DFT results

As dangling bond (backed by one As, one Ga and one In) with O in place of the As near the interface of Al2O3 on As-terminated In0.5Ga0.5As(001), interface 1 (Al2O3 on the upper As-terminated In0.5Ga0.5As(001) face), 0.9 Å into the In0.5Ga0.5As by HSE06 (remark: one site in one model; includes a wider rearrangement of the stack; this method missed its lab check) → transition level above valence band of In0.5Ga0.5As (0/-2) 0.19 eV
MoS2 (3 layers, stacking AbA/CaC/AbA), bottom-up stacking notation, uppercase anions, clamped-ion calculation with symmetric dual-gate doping and 300 K carriers by r2SCAN+rVV10 (remark: not checked against measurements) → share of the carriers on layer 1 from the bottom with 3×10¹³ holes per cm² 0.26, share of the carriers on layer 2 from the bottom with 3×10¹³ holes per cm² 0.48, share of the carriers on layer 3 from the bottom with 3×10¹³ holes per cm² 0.26, share of the carriers on layer 1 from the bottom with 1×10¹³ holes per cm² 0.23, share of the carriers on layer 2 from the bottom with 1×10¹³ holes per cm² 0.53, share of the carriers on layer 3 from the bottom with 1×10¹³ holes per cm² 0.23
peracetic acid (PAA) oxidation of the Si–Si bond of the Si model cluster SiHF2–SiH3 in aqueous solution, stepwise oxidation mechanism, 3 additional explicit waters, etchant concentration 1 mol/L by LC-ωPBE-D3(BJ)/SMD//B3LYP-D4 (remark: this method missed its lab check) → Gibbs energy of the reactant complex relative to the separated reactants (25 °C) 25.7 kJ/mol, Gibbs energy of the intermediate relative to the separated reactants (adduct, 25 °C) 30.7 kJ/mol, Gibbs energy of the second transition state relative to the separated reactants (2 Si-O bonds form, Si-Si breaks and O-O breaks, 25 °C) 75.3 kJ/mol, Gibbs energy of the product complex relative to the separated reactants (25 °C) -518.3 kJ/mol
gaseous InMe(NEt2)⁻, anion of: (diethylamido)(methyl)indium by ωB97M-V//ωB97X-D3(BJ) → ground-state spin multiplicity 1
reaction YCl3(C2H4)(g) → YCl3(g) + C2H4(g) by PBE0-D3(BJ)//ωB97X-D3(BJ) (remark: not checked against measurements) → bond dissociation energy at 0 K 0.80 eV
polar Pca2₁ phase of HfO2 with 3.12 cat.% Ba and compensating vacancies on 1.56% of O sites, (001) film with ε_xx = ε_yy = +1% in the film plane, one quasirandom Hf31BaO63 supercell, monodomain, index 1 for the long axis, index 3 for the polarization direction relative to fluorite by r2SCAN+rVV10 (remark: not checked against measurements) → piezoelectric constant d33,f of a clamped film (along its normal) -4.66 pm/V
2-atom Pd cluster on a single sheet of h-BN, without surface reaction by HSE06+D3(BJ)//r2SCAN+rVV10 (remark: the same calculation in r2SCAN+rVV10 missed its lab check) → energy of the heaped or upright form less the flat-lying form 0.57 eV
F dopant at the O site of amorphous In-Zn-O with cation ratio In:Zn = 5:1, oxygen site, original nearest neighbors: Zn 1.93 Å, In 2.10 Å, In 2.14 Å by r²SCAN (remark: a learned potential made the glass; not checked against measurements; one site in one model; the ion has left its site, so it's more like an interstitial near a neutral vacancy; in a larger cell the conduction band may take its electrons; includes a lasting rearrangement of the glass) → transition level below conduction band (+1/-1) -1.44 eV
monoclinic P21/c Hf0.5Zr0.5O2 with 6.25% cation-site Lu doping and 1.56% of O sites vacant for charge compensation, +2% biaxial strain relative to the polar phase's (111) plane, lowest-energy orientation for this phase, one Hf15Zr15Lu2O63 SQS cell by r²SCAN (remark: not checked against measurements) → shortest edge of the pseudocubic cell 4.990 Å, middle edge of the pseudocubic cell 5.151 Å, longest edge of the pseudocubic cell 5.330 Å
co-substituted Mg/Hf pair on two Al sites at the 180° ferroelectric domain wall parallel to (10-10) in wurtzite AlN, zigzag IDB* with a defect of charge 0 per 93 Å² of wall, located at (0.333, 0.667, 0) and (-0.667, -0.333, 0) in non-polar parent coordinates by HSE06 on r2SCAN+rVV10 geometries (remark: not checked against measurements) → binding energy to the wall (positive if they attract) 0.070 eV, size of its energy difference between the two domains 0.000 eV
4-layer stack of InSe in AbbA BccB CaaC AccA stacking, bottom-up stacking notation, uppercase anions by LDA (remark: not checked against measurements) → valence band maximum relative to the vacuum above -5.563 eV, conduction band minimum relative to the vacuum above -4.881 eV
a-InGaZnO (In:Ga:Zn = 1:1:4), O atom (bonded to 3 Zn; 3.01 Å from the defect) at an O vacancy holding two H (charge 0; as two H on metals; the missing O was bonded to 4 Zn; nearest metals Zn at 1.9 Å, Zn at 2.0 Å, Zn at 2.1 Å, Zn at 2.1 Å and Zn at 3.7 Å) by HSE06 on r2SCAN geometries (remark: such values missed their lab check; a learned potential made the glass; includes a lasting rearrangement of the glass) → quadrupole coupling C_Q of ¹⁷O -3.56 MHz
RuAl(110) with 1.0 Br per nm² on its terrace, etch step *AlBr + *Br → AlBr2(g) (the Al is an adatom, and takes Br from the terrace), simulation cell with a 1.00 nm² cross-section parallel to the surface by r2SCAN+rVV10 (remark: not checked against measurements; its electronic state is in doubt; r2SCAN+rVV10's magnetism here may be an artefact) → reaction energy (to the adsorbed products, before desorption) 0.41 eV
fluorinated anatase TiO2(101), with 5.2 terminal F and 5.2 bridging F per nm², etch step *TiF2 + *O + HF(g) + H2O(g) → *TiF2-F + *O-H + H2O(g) (HF splitting its H-F bond over TiF2 and O, with H2O as the proton's relay), simulation cell with a 1.16 nm² cross-section parallel to the surface by ωB97M-V//r2SCAN+rVV10 (remark: not checked against measurements) → co-adsorption energy of both molecules before reaction (negative if bound) -0.72 eV, reaction energy (from the separated reactants to the separated products) 0.60 eV
a single Rh adatom on Ru(0001), with a quarter layer of O in hcp hollows (2×2), unreacted with the surface by RPBE (remark: the same calculation in r2SCAN+rVV10 missed its lab check) → binding energy against the free atom (positive if bound) 3.48 eV
amorphous In-Ga oxide (In:Ga = 3:1), In atom (bonded to 6 O at 2.12 to 2.25 Å), defect-free, quenched sample 4 by r2SCAN with semicore states (remark: such values missed their lab check, which had only other elements; a learned potential made the glass) → quadrupole coupling C_Q of ¹¹⁵In 189 MHz
wurtzite ZnO (P63mc), vacancy of Zn next to interstitial H, in its lowest form at each charge by DD-r2SCAN (remark: not checked against measurements) → lowest principal value of the elastic dipole (positive if it expands the crystal) (charge 0) 0.6 eV, middle principal value of the elastic dipole (positive if it expands the crystal) (charge 0) 1.8 eV, highest principal value of the elastic dipole (positive if it expands the crystal) (charge 0) 2.6 eV
dissociation of adsorbed SiH2Cl into SiHCl* and H* on Si-terminated TaSi2(10-12) by rev-vdW-DF2 (remark: further bonds break past the saddle) → Si-H distance in the transition state (breaking bond) 2.04 Å, magnitude of the transition state's imaginary frequency (rigid slab) 391 cm-1, net Bader charge on the adsorbate in the transition state -0.75 e, zero-point correction to the forward barrier -0.07 eV
β-Si3N4(0001) with 6.0 OH and 6.0 NH per nm², carrying the product of O-H* + MoOF4 → O-MoOF3* + HF, reaction MoOF3* + H2 → MoHF3(OH)*, surface cell area 1.50 nm², p = 10 Pa by transition-state theory on HSE06-D3(BJ)//r2SCAN+rVV10 (remark: not checked against measurements; the precursor's own reaction is doubtful; the slab has a lower form; with estimated vibrations) → log10 of the rate constant of the reaction from the adsorbed state in s⁻¹ (250 °C) -11.7
Chevrel-type CdMo6S8, r2SCAN-relaxed structure by PBEsol → mean Fermi velocity 1.87 ×10⁵ m/s
amorphous In-Ga-Zn oxide (In:Ga:Zn = 2:1:1), Ga atom (bonded to 4 O at 1.82 to 1.86 Å), defect-free, quenched sample 1 by r2SCAN with semicore states (remark: such values missed their lab check; a learned potential made the glass) → quadrupole coupling C_Q of ⁷¹Ga -16.0 MHz
C2H4* → CH2CH* + H* on Ru/Si-terminated RuSi(110) with the CsCl structure by harmonic transition-state theory on optB88-vdW//rev-vdW-DF2 (remark: the same calculation in rev-vdW-DF2 missed its lab check on barriers) → log10 of the forward rate constant in s⁻¹ (200 °C) 3.3, log10 of the forward rate constant in s⁻¹ (300 °C) 4.9, log10 of the forward rate constant in s⁻¹ (400 °C) 6.0, log10 of the backward rate constant in s⁻¹ (300 °C, per site at unit coverages) 7.5, log10 of the reaction probability per collision from the gas (300 °C) -3.9
As substituting Si at the Σ3 (112)[1-10] symmetric tilt GB in Fm3̄m fluorite CoSi2, 1.04 nm² per solute atom by r²SCAN (remark: not checked against measurements; the fracture surfaces are metastable) → Rice-Wang change in the work of separation per solute atom (negative if embrittling) (solute left where the cleavage finds it) -0.92 eV, change in the work of separation per area (solute left where the cleavage finds it) -0.14 J/m², free-surface segregation energy from a substitutional site in bulk CoSi2 (negative if bound) (solute left where the cleavage finds it) -1.10 eV
clean (110) surface of molybdenum, reaction Ru(tmm)(CO)3 → Ru(tmm)(CO)2* + CO* (Ru(tmm)(CO)3 = tricarbonyl(trimethylenemethane)ruthenium) at a full inhibitor layer of bis(dimethylamino)dimethylsilane (bound by SiMe2(NMe2)2 → SiC6H17N2* + ½ H2; 2.0 per nm²), less one molecule per cell,, cell footprint 1.54 nm² by optB88-vdW//r2SCAN+rVV10 (remark: not checked against measurements; the inhibitors move aside, over an unknown barrier) → reaction energy (from the separated reactants to the adsorbed products) -4.32 eV